DFT results

DFT (PBEsol) gives rhombohedral FeLa2MgSe6 (R-3) (remark: without LO-TO splitting) a highest Γ-point phonon frequency of 267 cm⁻¹.
DFT (PBEsol) predicts that orthorhombic Cu4TiAgPt4 (Pmmm) (remark: without LO-TO splitting) has a highest Γ-point phonon frequency of 269 cm⁻¹.
DFT (PBEsol) predicts that tetragonal Pb2CdBeP4 (I-4) (remark: without LO-TO splitting) has a highest Γ-point phonon frequency of 550 cm⁻¹.
PET-OMat-S (machine-learned potential) predicts that cubic InCu2Ta (Fm-3m) ((110) plane strained biaxially by +1%) (remark: without LO-TO splitting) has a highest Γ-point phonon frequency of 178 cm⁻¹.
DFT (PBEsol) predicts that NiAs-type ScTe (P6_3/mmc) (+2% uniaxial deformation along [1-100], cell otherwise fixed) (remark: without LO-TO splitting) has a highest Γ-point phonon frequency of 220 cm⁻¹.
PET-OMat-S (machine-learned potential) gives rhombohedral Al4In3P7 (R3m) (remark: without LO-TO splitting) a highest Γ-point phonon frequency of 450 cm⁻¹.
r2SCAN meta-GGA predicts that monoclinic HgAg2SiSTe3 (Cm) (remark: without LO-TO splitting) has a highest Γ-point phonon frequency of 519 cm⁻¹.
r2SCAN meta-GGA predicts that cubic RhMgAgH6 (F-43m) (in the NaMgRhH6 lattice) (remark: without LO-TO splitting) has a highest Γ-point phonon frequency of 2009 cm⁻¹.
r2SCAN meta-GGA gives tetragonal AuIrHf4 (P4/mmm) (remark: without LO-TO splitting) a highest Γ-point phonon frequency of 178 cm⁻¹.
r2SCAN+D3(BJ)-ATM predicts that Ca2CdSe3 (Immm) (remark: without LO-TO splitting) has a highest Γ-point phonon frequency of 286 cm⁻¹.
r2SCAN meta-GGA gives LaRhH6 (R-3m) (remark: without LO-TO splitting) a highest Γ-point phonon frequency of 2012 cm⁻¹.
DFT (PBEsol) predicts that orthorhombic In3Cd2NaBa6 (Immm) ((010) plane strained biaxially by +2%) (remark: without LO-TO splitting) has a highest Γ-point phonon frequency of 129 cm⁻¹.
DFT (PBEsol) gives KAuCdS2 (P2/c) (remark: without LO-TO splitting) a highest Γ-point phonon frequency of 341 cm⁻¹.
SevenNet-l3i5 (machine-learned potential) predicts that monoclinic Y6N3S2O (C2/m) (in the Sc6N3S2O lattice) (remark: without LO-TO splitting) has a highest Γ-point phonon frequency of 600 cm⁻¹.
GAM gives trigonal OsBaAsO6 (P312) (remark: not the ground state; without LO-TO splitting) a highest Γ-point phonon frequency of 682 cm⁻¹.
SevenNet-l3i5 (machine-learned potential) gives tetragonal Al7Pd5 (I4mm) (remark: without LO-TO splitting) a highest Γ-point phonon frequency of 324 cm⁻¹.